Formula; Space group; Case; measured; Functional; Calculated E_gap [eV]
Fe2Ni3; -; (100) film, about 7 Å thick ({211} on the underlying cubic axes); -; PBE; 0.00
Si2CN4; Aea2; -; -; GLLB-SC; 7.12
HfPtSi; Pnma; -; -; HSE06; 0.00
TiNbRu2; -; (110) film, about 9 Å thick, with Pt for the outermost Ru; -; PBEsol; 0.00
TaW; -; (100) film, t ≈ 11 Å, outermost W atoms replaced with Ru; -; PBE; 0.00
MgZnCd4O6; Cm; -; -; PBE; 0.26
TiGeO4; P21/c; (001) surface, 4.9 Å film; -; HSE06; 4.21
gamma-Ge3N4; Fd-3m; -; -; PBE0@PBE; 4.08
HfZrO4; P2_1/c; (0 1 0)-oriented surface, 7.3 Å thin film; -; HSE06@PBE; 5.60
Co2PdNi2; I4mm; (1 1 0)-oriented surface, 7.1 Å thin film; -; r2SCAN; 0.00
RbKH2In2B2P4O18; P1; -; -; HSE06@PBE; 5.94
Al2AsSb; R3m; (11-20)-oriented surface, 6.3 Å thin film; -; HSE06; 0.67
IrSbS; Pmn2_1; -; -; PBE0@PBE; 1.79
orthorhombic SrZrO3; Pnma; (0 0 1)-oriented surface, 5.8 Å thin film; -; HSE06@PBE; 4.86
Ni; -; (11-20) film, t ≈ 8 Å, outermost Ni atoms replaced with Pd; -; LDA; 0.00
NaNbO3; R3c; -; NaNbO3 (orthorhombic perovskite, Pbcm): band gap 3.45 eV; HSE06@PBE; 4.63